formula, symmetry, functional, DFT-RPBE COOH adsorption energy [eV], DFT-RPBE HCOO adsorption energy [eV], COOH adsorption energy minus HCOO adsorption energy using the RPBE functional [eV]
(111)-oriented intermetallic Sr3Sn5 surface, "Cmcm, orthorhombic", RPBE, -1.15, -2.81, 1.663